When an O vacancy in amorphous InGaZnO4 (168-atom sample no. 5) is calculated with DD-PBE0 (remark: a learned potential made the glass; not checked against measurements; corrected for the glass's own relaxation), the percolation threshold energy for long-range hopping above the most stable site, charge state +2 is 1.22 eV.